Computed values

When Mg on the Al site paired with Cu at an interstitial site (Mg(Al)–Cuᵢ) in corundum (Al₂O₃) (charge +1, spin 1/2, about C1 symmetry, nucleus: O with 3 Al at 1.86 to 2.04 Å, 1 Cu at 1.95 Å and 1 Mg at 2.08 Å, 1.95 Å from the atom with the most spin) is calculated with DD-PBE0 on HSE06 geometries, the isotropic ¹⁷O hyperfine coupling a is -32.8 MHz, the axial ¹⁷O hyperfine coupling b (A∥ = a + 2b) is -12.6 MHz, the quadrupole coupling eQVzz/h of ¹⁷O is -1.66 MHz and the net spin on the atom (in its Voronoi cell) is 0.063 electrons.
When the splitting of surface-bound AlH(CH₃)₂ into adsorbed Al(CH₃)₂ and one hydrogen adatom on the aluminum-terminated (100) face of RuAl precovered with 5.6 chlorine atoms per square nanometer (1.07 nm² surface supercell) is calculated with RPBE//rev-vdW-DF2 (remark: the barrier may be too high, as the path starts above the reactants' lowest state; the search may have missed a lower arrangement of the layer), the activation barrier from the adsorbed reactant is 0.83 eV, the reverse activation barrier from the separately adsorbed products is 0.96 eV, the energy of the transition state relative to the gas-phase reactant is -0.19 eV and the energy of the transition state less that on the clean surface, both relative to the gas is 0.10 eV.
When the reaction Pt(acac)2(g) + 6/5 (CH3)2NNH2(g) → Pt(s) + 6/5 CH3NCH2(g) + 12/5 C2H2(g) + 6/5 HCN(g) + 4 CO(g) + 29/5 H2(g) (acac: acetylacetonate) is calculated with ωB97M-V with measured sublimation enthalpies (remark: this method missed its lab check), the reaction enthalpy at 298 K is 9.47 eV.
We ran HSE06 ΔSCF on r²SCAN+rVV10 geometries on a surface Hf atom (bonded to 4 O and 2 F, and to N of the adsorbate; 1.0 Å below the adsorbate-free surface's top heavy atom) beside intact adsorbed pyridine on fluorinated m-HfO₂(001) with 7.6 bridging F/nm² (surface concentration Γ = 0.95 nm⁻²) (remark: its lab check passed, but had no case like this; one of several forms of this termination; the surface is metastable, as it has a lower form; its calibration, in a metal, may not carry over; less sure for a transition metal in a compound) and found that its core-level Hf 4f7/2 binding energy (from the vacuum level of the adsorbate-free surface, calibrated to one measured line) is 22.61 eV.
We ran PBEsol on the solute Mn on the (111) surface of Ir (space group Fm-3m) (unreconstructed, with the B step (close-packed, with a triangular microfacet), on the vicinal (332) surface with terraces 12.5 Å wide, one Mn per 8.1 Å of step, with Mn in place of a top-layer Ir atom at the step's foot) (remark: converged only to about 0.04 eV) and found that its change in the work function from the clean surface's is 0.11 eV.
We ran ωB97X-D3(BJ) on the precursor complex for gas-phase conversion of WF₆ and Si(NH₂)(OSiH₃)₃ into W(NH₂)F₅ and SiF(OSiH₃)₃ (singlet; second reactant: a molecular model of an amino group on oxide; surface modeled: silicon oxynitride) and found that its Si-F distance (bond that the reaction forms) is 2.79 Å and its Si-F Mayer bond order (bond that the reaction forms) is 0.03.
When F on the O site paired with Sc on the Hf site (F(O)–Sc(Hf)) in ordered Hf₀.₅Zr₀.₅O₂ (space group #7) (ordered alloy, ground-state structure in each charge state) is calculated with HSE06 (remark: not checked against measurements), the transition level above valence band (0/-1) is 5.48 eV, the pressure coefficient of the transition level's height above the valence band (0/-1) is 16 meV/GPa and the pressure coefficient of the transition level's depth below the conduction band (0/-1) is -5 meV/GPa.
We ran TASK on a near-interface sodium interstitial in SiO₂/Si(001) model 2 (0.3 Å into the amorphous SiO2 from interface 1, bonded to 5 O at charge +1) (remark: one site in one model; shallow levels aren't counted) and found that its stable charge across the gap of Si is 1 e.
We ran rev-vdW-DF2 on Al(CH₃)₂ adsorbed on the Al-terminated Al₃Ti(110) surface pre-covered by 6.4 I nm⁻² (1.4 nm² surface supercell) (remark: an adsorbed state may be short-lived; the layer has a lower arrangement that the search missed) and found that its net Bader charge on the adsorbate is 0.74 e, its work function change on adsorption is -0.16 eV and its highest harmonic wavenumber of the adsorbate is 3027 cm-1.
When a Zn atom (neighbours O at 1.92, 1.94 and 2.14 Å; H at 1.62 Å; nearest metal Zn at 2.66 Å; 1.62 Å from the defect) at interstitial H (charge -1; as H on metal; nearest metals Zn at 1.6 Å, Zn at 1.9 Å, Zn at 2.1 Å, Zn at 3.0 Å and Zn at 3.1 Å) in non-crystalline In-Zn oxide of metal composition In:Zn = 1:5 is calculated with LAK on r²SCAN geometries (remark: such values missed their lab check; a learned potential made the glass; usually not the lowest form at this charge), the quadrupole coupling C_Q of ⁶⁷Zn is 27.1 MHz and the field-gradient asymmetry η is 0.30.
We ran r²SCAN on r²SCAN+rVV10 geometries on a surface Co atom (bonded to 7 Si, and to Ga of the adsorbate; 0.6 Å below the adsorbate-free surface's top heavy atom) beside reacted GaCl3 (split into Cl2Ga (on Co and Si) and Cl (on Co and Si)) on CoSi₂(111) (bare, Si-Co-Si termination) (surface concentration Γ = 0.91 nm⁻²) (remark: other products may be lower) and found that its Bader charge of Co (ground state) is -1.09 e and its Bader charge of Co (with the core hole, counting its charge) is -0.80 e.
We ran ωB97X-D3(BJ) on the transition state of the gas-phase ligand exchange PtH2(CH3)Cp + BH3 → PtH3Cp + BH2CH3 (reaction path with spin multiplicity 1) and found that its magnitude of the imaginary frequency is 286 cm-1, its Pt-B distance (additional bond between the two reactants) is 2.49 Å, its Pt-B Mayer bond order (additional bond between the two reactants) is 0.20 and its total Hirshfeld charge on the first reactant's atoms is 0.18 e.
When Hf adsorbed on free-standing monolayer 1T-HfS₂ is calculated with HSE06 (remark: the spin is unsure; such sites, shapes and spins missed their lab check), the net spin moment (charge +2) is 2 μB and the net spin moment (charge +1) is 3 μB.
We ran optB88-vdW//rev-vdW-DF2 on the reaction Mo((CH3)3CN)(N(CH3)2)2* → Mo((CH3)3CN)(N(CH3)2)* + N(CH3)2* on Mo/N-terminated β-Mo2N(001) (remark: this method puts whole depositions too far uphill; the program warned about an electronic state) and found that its reaction energy (each species adsorbed separately) is -0.05 eV.
We ran RPBE on rescaled rev-vdW-DF2 geometries on Nb substituting for one Co atom 4.0 Å beneath the (0001) surface of ferromagnetic Co (remark: the same calculation in rev-vdW-DF2 missed its lab check on pure metals) and found that its substitution energy (Nb taken from solid Nb, Co returned to ferromagnetic solid Co) is 0.25 eV.
When the diamond(100)-(2×1) surface with H on both atoms of every dimer, one each, following adsorption of 1.0 HCl per nm² (surface unit cell of 1.01 nm²) is calculated with r²SCAN+rVV10 (remark: a rebuilt layer, which a real surface needn't reach), the mean Bader charge before the modification (surface C bonded to 1 Cl of the added atoms) is 0.01 e, the mean Bader charge after the modification (surface C bonded to 1 Cl of the added atoms) is 0.10 e, the mean length of the intact back bonds to C before the modification (surface C bonded to 1 Cl of the added atoms) is 1.566 Å and the mean length of the intact back bonds to C after the modification (surface C bonded to 1 Cl of the added atoms) is 1.575 Å.